{"formula": "La2RhSn4(110) slab", "sg": "Amm2, orthorhombic", "case": "8.1 Å film", "xc": "DFT-HSE06", "work function φ [eV]": 3.54}
{"formula": "IrCu3(11-20) slab", "sg": "R-3m, rhombohedral", "case": "3.9 Å film", "xc": "DFT-PBEsol", "work function φ [eV]": 4.58}